Simulation summary

At the MACE-MPA-0 (machine-learned potential) level, orthorhombic FePtNi2 [Cmmm] shows an E_form of -0.09 eV atom⁻¹.

According to DFT (PBE), monoclinic CGeSi10 [Cm] has an E_form of 0.15 eV atom⁻¹.

At the DFT (PBEsol) level, rhombohedral RuRh [R-3m] shows an E_form of 0.05 eV atom⁻¹.

According to r2SCAN meta-GGA, trigonal Ti4W2CN [P-3m1] has an E_form of -0.68 eV atom⁻¹.

According to MACE-MPA-0 (machine-learned potential), Ti2NbN3 [Immm] has an E_form of -1.51 eV atom⁻¹.

According to PBE+D3, trigonal PbGa4Te7 [P-3m1] (remark: doubtful: it includes the strain energy of another functional's geometry) has an E_form of -0.22 eV atom⁻¹.

At the PBE+U level, Cs3Mn2NiF9 [R-3m] shows an E_form of -2.89 eV atom⁻¹.

According to optB86b-vdW, tetragonal CuSn2ZnO4 [P4/nmm] (remark: doubtful: it includes the strain energy of another functional's geometry) has an E_form of -1.19 eV atom⁻¹.

According to MACE-MPA-0 (machine-learned potential), Rb4HfSe4 [P-43m] has an E_form of -1.25 eV atom⁻¹.

According to DFT (PBEsol), tetragonal NaInClBr [P4mm] has an E_form of -1.16 eV atom⁻¹.

According to DFT (PBE), Rb2PbSnI6 [P4/mmm] has an E_form of -1.03 eV atom⁻¹.

According to DFT-LDA, trigonal TaW2CN2 [P3m1] (remark: doubtful: it includes the strain energy of another functional's geometry) has an E_form of -0.71 eV atom⁻¹.

According to WC, orthorhombic HfGeO4 [Cmmm] has an E_form of -2.56 eV atom⁻¹.

At the DFT (PBE) level, orthorhombic PrNi2BGe [Cmcm] shows an E_form of -0.41 eV atom⁻¹.

According to PET-MAD-S 1.6 (machine-learned potential), InGaAlSb3 [P3m1] has an E_form of -0.23 eV atom⁻¹.

According to PBE+U, tetragonal Ni2VP2O9 [I4cm] has an E_form of -2.29 eV atom⁻¹.

At the DFT-LDA level, rhombohedral GaS [R-3m] shows an E_form of -0.72 eV atom⁻¹. As measured, GaS (P63/mmc) has a formation enthalpy of -209.2 kJ/mol (298 K).

At the PET-MAD-S 1.6 (machine-learned potential) level, trigonal Na4PNBr2 [P3m1] shows an E_form of -1.02 eV atom⁻¹.

According to DFT (PBE), Y2Fe3Co4C3 [P6/mmm] has an E_form of -0.09 eV atom⁻¹.

At the DFT (PBEsol) level, orthorhombic AgGaSeTe [Fmmm] shows an E_form of -0.16 eV atom⁻¹.

According to DFT (PBEsol), trigonal ordered In0.25Ga0.75Se [P3m1] (remark: doubtful: it includes the strain energy of another functional's geometry) has an E_form of -0.52 eV atom⁻¹.

At the PET-OMat-S (machine-learned potential) level, L12 PtFe3 shows an E_form of -0.08 eV atom⁻¹.

According to DFT (PBEsol), monoclinic Ru2Ni2CuAl5 [P2/m] has an E_form of -0.61 eV atom⁻¹.

According to PBE+U, K2NbVO6 [P4/mmm] has an E_form of -2.50 eV atom⁻¹.

At the PET-OMat-S (machine-learned potential) level, hexagonal Na6GeTe [P-6m2] shows an E_form of -0.35 eV atom⁻¹.

According to r2SCAN+D3(BJ), rhombohedral AuGaSeTe [R3m] has an E_form of -0.13 eV atom⁻¹.

According to DFT-LDA, rhombohedral YSc2In2N5 [R3m] (remark: doubtful: it includes the strain energy of another functional's geometry) has an E_form of -1.36 eV atom⁻¹.

According to rev-vdW-DF2, Ga2BiCl [P-6m2] has an E_form of -0.26 eV atom⁻¹.

According to MACE-MPA-0+D3(BJ) (machine-learned potential), rhombohedral YAlO3 [R32] has an E_form of -3.33 eV atom⁻¹. Experimentally, YAlO3 (perovskite, Pnma) has a formation enthalpy of -3.7589 eV/atom (298 K).

According to MACE-MPA-0 (machine-learned potential), cubic ordered BeTe0.25Se0.75 [P-43m] has an E_form of -0.65 eV atom⁻¹.

At the LAK level, CuIn2PS2 [I-4m2] (remark: doubtful: it includes the strain energy of another functional's geometry) shows an E_form of -0.64 eV atom⁻¹.

At the DFT-LDA level, trigonal AlB5N5P [P3m1] (remark: doubtful: it includes the strain energy of another functional's geometry) shows an E_form of -0.73 eV atom⁻¹.